* LaAu2In2 in I4/mmm, tetragonal: r2SCAN average volume per atom 24 Å^3/atom
* V2In in I4/mmm, tetragonal: PBEsol+DMFT largest screened d-shell local moment in the paramagnetic phase 0.275 μ_B, instantaneous d-shell moment (maximum over sites) 1.941 μ_B, quasi-particle mass in units of the bare band mass 1.377
* Ga3In2As4Sb in R3m: HSE06 theoretical energy band gap 0.0 eV
* ilmenite-type sodium niobate in R-3, rhombohedral: optB86b-vdW theoretical energy band gap 4.1 eV [experimental value: NaNbO3 (Pbcm): band gap = 3.28 eV (approximate)]
* Cd3Te2Se in Cm, monoclinic: r2SCAN0 ΔH_mix relative to CdSe (R3m) and CdTe (R3m) 13.92 meV atom⁻¹
* HfSn2S5Se in Cm, monoclinic, -4.5% uniaxial strain parallel to [001]: evGW0@PBEsol theoretical minimum vertical band gap 1.732 eV
* Ti2InGa in P4/mmm, tetragonal, lattice fixed to that of Ti2InAl: r2SCAN DOS near E_F (about ±0.2 eV) 0.638 states/eV per atom, average Fermi velocity 3.755 10⁵ m/s, free-carrier plasma energy averaged over all directions 4.135 eV, basal-plane Drude plasma energy ħω_p 4.802 eV, Drude plasma energy ħω_p along the c axis 2.272 eV, mean ρ_0 × λ over crystal directions 12.58 10⁻¹⁶ Ω m²
* Rh6ZnGaSn4 in P6/mmm, hexagonal: r2SCAN theoretical energy band gap 0.0 eV